Q: What does PBEsol + Landauer transport give for interstitial F at the asymmetric 70° grain boundary (10 -6 -4 1)/(8 -6 -2 -9) in hcp Ru (site ranked 26 of 79 from the most stable by a learned potential, 0.99 solute atoms per nm²) (remark: the same calculation in r2SCAN missed its lab check on pure metals' clean boundaries; it moved off that site as it relaxed)?
A: The specific resistance added to the clean boundary's is 0.094 fΩ m², the specific resistance is 0.856 fΩ m², the mean electron reflection probability (incident from the (10 -6 -4 1) grain) is 54.6 %, the mean electron reflection probability (incident from the (8 -6 -2 -9) grain) is 60.1 % and the Landauer conductance per area is 0.6697 ×10¹⁵ S/m².

Task: estimate the PBEsol + Landauer transport result for Ta at the Σ9 (221)[1-10] symmetric tilt grain boundary in fcc Cu (substituting for Cu, 5.21 solute atoms per nm²) (remark: the same calculation in r2SCAN missed its lab check on pure metals' clean boundaries; the solute changed the boundary's structure; may not be converged).
Answer: specific resistance added to the clean boundary's 0.473 fΩ m², specific resistance 0.719 fΩ m², mean electron reflection probability 45.1 % and Landauer conductance per area 0.6267 ×10¹⁵ S/m²